DFT results

L10 FeNi (P4/mmm); DFT (PBEsol); near-Fermi-level density of states (DOS, window half-width ≈ 0.4 eV): 0.806 states/eV per atom; spin polarization near E$_{F}$: -23.83 %; Voigt–Reuss–Hill shear modulus: 103.5 GPa; Hill-averaged Young's modulus: 266.2 GPa; largest on-site spin moment: 2.531 μB; VRH Poisson's ratio: 0.286 [experimental value: Fe0.5Ni0.5 (alloy, Fm-3m): ordered moment = 2.54 μB (single crystal, for Fe, 300 K, disordered, neutron scattering)]
Heusler TiRu$_{2}$Al (#225), Li-for-Ru substitution, 1 in every 16 substituted; DFT (r2SCAN) (remark: doubtful); near-Fermi-level density of states (DOS, window half-width ≈ 0.4 eV): 0.599 states/eV per atom
Mo$_{3}$GeSi$_{5}$ (#42), As-for-Si substitution (next to 3 Ge, 5 Mo and 2 Si), 1 in every 15 substituted; DFT (r2SCAN); near-Fermi-level density of states (DOS, window half-width ≈ 0.4 eV): 0.153 states/eV per atom
α-zirconium monosilicide (#62), neutral Si self-interstitial, 32-atom supercell; DFT (r2SCAN); near-Fermi-level density of states (DOS, window half-width ≈ 0.4 eV): 0.324 states/eV per atom
hafnium titanium carbide (Hf$_{2}$TiC$_{3}$) (#164), Mo-for-Ti substitution, 1 in every 4 substituted; DFT (PBE); near-Fermi-level density of states (DOS, window half-width ≈ 0.4 eV): 0.228 states/eV per atom
pyrite-type palladium diselenide, As-for-Se substitution, 1 in every 16 substituted; DFT (PBE); near-Fermi-level density of states (DOS, window half-width ≈ 0.4 eV): 0.551 states/eV per atom
Y$_{2}$CoGa$_{8}$ intermetallic (#123); DFT (r2SCAN); near-Fermi-level density of states (DOS, window half-width ≈ 0.4 eV): 0.324 states/eV per atom
Ta3Sn (Pm-3n), In substituting for Sn, 25% In; WC (remark: doubtful); near-Fermi-level density of states (DOS, window half-width ≈ 0.4 eV): 1.022 states/eV per atom
R8 Ge (R-3), Mn substituting for Ge (site 1 of 2), under +2.4% of biaxial strain in the (0001) plane, 6.25% Mn; DFT (LDA); near-Fermi-level density of states (DOS, window half-width ≈ 0.4 eV): 0.279 states/eV per atom; spin polarization near E$_{F}$: 13.98 %; net spin magnetization integrated over the cell: 3.234 μB; largest on-site spin moment: 3.784 μB
HfB$_{2}$ (hafnium diboride) (#164), Y-for-Hf substitution, 1 in every 18 substituted; DFT (PBE); near-Fermi-level density of states (DOS, window half-width ≈ 0.4 eV): 0.073 states/eV per atom
barium titanium niobium oxide (Ba$_{2}$TiNbO$_{6}$) (#123); DFT (PBE); near-Fermi-level density of states (DOS, window half-width ≈ 0.4 eV): 0.229 states/eV per atom
Ti$_{3}$Ta$_{3}$Ru$_{4}$Cu$_{2}$ intermetallic (#164), Sc-for-Ti substitution (14-fold site), dopant: Sc, 8.33%; r2SCAN+D3(BJ); near-Fermi-level density of states (DOS, window half-width ≈ 0.4 eV): 0.492 states/eV per atom
NaZnSb (P4/nmm), Au substituting for Zn, 1 in 8; DFT (PBEsol); near-Fermi-level density of states (DOS, window half-width ≈ 0.4 eV): 0.163 states/eV per atom
potassium manganese iron arsenide (KMnFeAs$_{2}$) (#67); DFT (LDA); near-Fermi-level density of states (DOS, window half-width ≈ 0.4 eV): 0.723 states/eV per atom; spin polarization near E$_{F}$: -39.18 %; largest on-site spin moment: 1.470 μB
Mg2Ag (I4/mmm), In substituting for Mg, 1 in 18; TPSS (remark: doubtful); near-Fermi-level density of states (DOS, window half-width ≈ 0.4 eV): 0.256 states/eV per atom
ordered Sn$_{0.25}$Si$_{1.25}$Ge$_{0.5}$C (#156); DFT (r2SCAN); near-Fermi-level density of states (DOS, window half-width ≈ 0.4 eV): 0.149 states/eV per atom
NbW$_{3}$S$_{5}$Se$_{3}$ (#8), neutral Se-on-S antisite (site 2 of 5), 24-atom supercell; rev-vdW-DF2 (remark: doubtful); near-Fermi-level density of states (DOS, window half-width ≈ 0.4 eV): 0.253 states/eV per atom
Nb (columbium); DFT (LDA) (remark: doubtful); near-Fermi-level density of states (DOS, window half-width ≈ 0.4 eV): 1.397 states/eV per atom
Pt$_{3}$Rh intermetallic (#221); revPBE (remark: doubtful: the average over energy may be far from the value at the Fermi level itself, and can even change the other way); near-Fermi-level density of states (DOS, window half-width ≈ 0.4 eV): 1.574 states/eV per atom
ilmenite (TiFeO$_{3}$), Ru-for-Fe substitution, 1 in every 8 substituted; DFT (PBEsol); near-Fermi-level density of states (DOS, window half-width ≈ 0.4 eV): 0.342 states/eV per atom; spin polarization near E$_{F}$: -95.12 %; net spin magnetization integrated over the cell: 28 μB; largest on-site spin moment: 3.309 μB
Hf$_{2}$CH (#166); rSCAN; near-Fermi-level density of states (DOS, window half-width ≈ 0.4 eV): 0.436 states/eV per atom
TiAl$_{3}$ (titanium trialuminide) (#12), neutral Ti vacancy defect, 24-atom supercell; DFT (PBEsol); near-Fermi-level density of states (DOS, window half-width ≈ 0.4 eV): 0.622 states/eV per atom
TiN (titanium(III) nitride), Hf-for-Ti substitution, 1 in every 16 substituted; DFT (PBE); near-Fermi-level density of states (DOS, window half-width ≈ 0.4 eV): 0.408 states/eV per atom
MgCu2 (Fd-3m), neutral O interstitial, 24-atom cell; DFT (PBE); near-Fermi-level density of states (DOS, window half-width ≈ 0.4 eV): 0.328 states/eV per atom
MoSi2-type Hf$_{2}$Cu (#139), Mn-for-Hf substitution, 1 in every 18 substituted; DFT (PBE); near-Fermi-level density of states (DOS, window half-width ≈ 0.4 eV): 0.676 states/eV per atom; spin polarization near E$_{F}$: 10.78 %; net spin magnetization integrated over the cell: 3.502 μB; largest on-site spin moment: 3.438 μB
Si$_{6}$C$_{5}$Ge (#1), neutral Si vacancy defect (site 2 of 6), 36-atom supercell; DFT (PBEsol); near-Fermi-level density of states (DOS, window half-width ≈ 0.4 eV): 0.204 states/eV per atom
hafnium zirconium aluminum carbide (HfZr$_{2}$AlC$_{4}$) (#47); DFT (LDA); near-Fermi-level density of states (DOS, window half-width ≈ 0.4 eV): 0.378 states/eV per atom
Ti$_{3}$CN$_{2}$ (#164), neutral Ti vacancy defect (next to 3 C and 3 N), 24-atom supercell; AM05; near-Fermi-level density of states (DOS, window half-width ≈ 0.4 eV): 0.241 states/eV per atom
AlB2-type niobium diboride (#191); DFT (PBEsol); near-Fermi-level density of states (DOS, window half-width ≈ 0.4 eV): 0.322 states/eV per atom
ordered Hf$_{0.25}$Zr$_{0.25}$Ti$_{0.5}$Si$_{2}$ (#38), neutral Si vacancy defect (site 6 of 6), 36-atom supercell; DFT (PBEsol); near-Fermi-level density of states (DOS, window half-width ≈ 0.4 eV): 0.286 states/eV per atom
NbWS$_{2}$TeSe, nanosheet; DFT (r2SCAN) (remark: doubtful); near-Fermi-level density of states (DOS, window half-width ≈ 0.4 eV): 0.464 states/eV per atom
ZrTi3Si4 (Pm), neutral Si vacancy (site 2 of 4), 32-atom cell; DFT (r2SCAN); near-Fermi-level density of states (DOS, window half-width ≈ 0.4 eV): 0.511 states/eV per atom